Hf1 Pt3 Si4 (space group Pm, No. 6), +2.4% [100] uniaxial strain, lateral dimensions fixed by r2SCAN -> density of states within about 0.2 eV of the Fermi level 0.447 states/eV per atom, uniaxial stress, positive in tension 5.410 GPa